Formula; Space group; Case; experiment; Theory; Result
Na2Sr2HgPo2Te; R-3m, #166; -; -; HSE; computed smallest valence-to-conduction band separation at the same k-point 1.57 eV
Na8Ca (110) surface; I4/mmm, #139; -; -; r²SCAN; surface formation energy 0.22 J/m2
MnNb7S16; Pmma; -; -; r²SCAN+rVV10; bulk modulus K 48 GPa
AgMgGe22O47; Pm, #6; -; -; r²SCAN; "maximum magnetic moment on an individual atom 0.51 μB; magnetization 0.00 T; magnetic energy difference ΔE = E_other − EFM (lowest-energy other order) -1 meV per magnetic atom"
NiCu2Al3; P-3m1, #164; -; -; r²SCAN; net spin moment 0.00 μB per atom
Hf3Sn2B3; P-6m2, #187; -; -; r²SCAN; "shear elastic modulus 110 GPa; Young modulus 264 GPa"
Ca3CdTe4O16; P2, #3; -; -; r²SCAN; cell volume per atom 13.7 Å³/atom
Lu2O2(O2); C2/m; -; -; r²SCAN; clamped-ion permittivity ε∞ computed with the r2SCAN functional 3.97
Fe3TiN4 (01-18) surface; R-3m, #166; -; -; r²SCAN; electron work function 3.82 eV
MgAl12; R-3, #148; -; -; r²SCAN; formation enthalpy 0.01 eV/atom
RhCu7Al6; R-3m, #166; neutral Cu-site vacancy (V_Cu), under copper-rich conditions; -; r²SCAN; ΔEf 0.21 eV
Cu2S; P43212; temperature: 300; Cu2S (phase not stated): thermal conductivity 0.00418 W/(cm K), or 0.418 W/(m K) (293.2 K); r²SCAN; "max. principal κL (300 K, BTE, r2SCAN) 1.19 W m-1 K-1; isotropic average of the lattice thermal conductivity tensor at room temperature without isotopic disorder (phonon Boltzmann equation, r2SCAN meta-GGA) 1.09 W m-1 K-1; four-phonon contribution to the total scattering rate of heat-carrying phonons at room temperature (BTE, r2SCAN) 17.3 %; phonon MFP at 50% of cumulative κL at room temperature from the Boltzmann transport equation with r2SCAN 11.7 nm; r2SCAN phonon thermal conductivity in the a direction at room temperature from Boltzmann transport theory 1.19 W m-1 K-1; lattice thermal conductivity along the b axis at room temperature (BTE, r2SCAN) 1.19 W m-1 K-1"
BaMg3GaAlGe2O10Cl2; P21, #4; -; -; HSE; "computed smallest valence-to-conduction band separation at the same k-point 5.86 eV; crystal density 4.12 g/cm^3; energy relative to competing phases 34 meV atom⁻¹"
La3Ga3V2O12; Ia-3d, #230; -; -; r²SCAN; "shear elastic modulus 68 GPa; Young modulus 178 GPa"
inverse spinel NiFe2O4; Imma, #74; -; -; r²SCAN; cell volume per atom 10.2 Å³/atom
K2SnF4; Cc; -; -; r²SCAN; "crystal density 3.54 g/cm^3; energy relative to competing phases 24 meV atom⁻¹; atomization energy per atom 3.96 eV/atom"